| formula | symmetry | theory | result |
|---|---|---|---|
| clinoatacamite Cu2O3H3Cl | - | DFT-r2SCAN | nearest neighbours (O–H) 0.97 Å; nearest neighbours (Cu–O) 1.92 Å; nearest neighbours (H–Cl) 2.05 Å |
| CrAg7 | Fm-3m | r2SCAN+SOC | orbital moments (spins along a, Cr) -0.025 μB |
| CuPd5Sc4 | P4/mmm, no. 123 | DFT-r2SCAN | mean Bader charge (Sc) 1.60 e; mean Bader charge (Pd) -1.29 e; mean Bader charge (Cu) 0.05 e |
| Cr2MoSi | Ama2, no. 40 | DFT-r2SCAN | states at the Fermi level 0.52 per eV per atom |
| Bi2HgK4 | R-3m, no. 166 | r2SCAN+rVV10 | distance to the next valence band 0.00 eV |
| La3Fe7B2 | R-3m | DFT-r2SCAN | states at the Fermi level 0.59 per eV per atom |
| PdB2S4O16 | P-1 | r2SCAN+rVV10 | hole mass (at 2° from a) 13 m_e |
| Co5Fe2 | P-1, no. 2 | DFT-r2SCAN | elastic constant (C44) 123 GPa; elastic constant (C55) 96.5 GPa; elastic constant (C66) 96.6 GPa; elastic constant (C14) 2.0 GPa; elastic constant (C15) 0.0 GPa; elastic constant (C16) -0.9 GPa |
| IrPdCuS4 | Imma, no. 74 | DFT-r2SCAN | mean Bader charge (Cu) 0.60 e; mean Bader charge (Pd) 0.59 e; mean Bader charge (Ir) 0.65 e; mean Bader charge (S) -0.46 e |
| C6H6N9Na3O3 | P-62c, no. 190 | r2SCAN+SOC | r2SCAN gap with the coupling 4.22 eV |
| Pd3Rb2S4 | Fddd, no. 70 | DFT-r2SCAN | electron effective mass 1.20 m_e |
| Rh3LaSi2 | Imma, no. 74 | DFT-r2SCAN | states at the Fermi level 0.16 per eV per atom |
| Sr5AgAu | P21/m | DFT-r2SCAN | electrons per atom (filled shells, Ag 4d) 9.9; band centre from the Fermi level (filled shells, Ag 4d) -5.01 eV; electrons per atom (filled shells, Au 5d) 9.9; band centre from the Fermi level (filled shells, Au 5d) -4.80 eV |
| RhY2Sb | P21/m, no. 11 | DFT-r2SCAN | calculated band gap 0.0 eV |
| Sn3VLa | P63/mmc, no. 194 | DFT-r2SCAN | sunlight absorbed by an opaque piece 42 %; daylight through a 10 nm film 14 %; width of hyperbolic range 0.00 eV; mean interband ε2 from 800 to 2500 nm 24 |
| WAl2O6 | P42/mnm, no. 136 | DFT-r2SCAN | mean Bader basin volume (Al) 3.2 Å³; mean Bader basin volume (W) 8.4 Å³; mean Bader basin volume (O) 12.0 Å³ |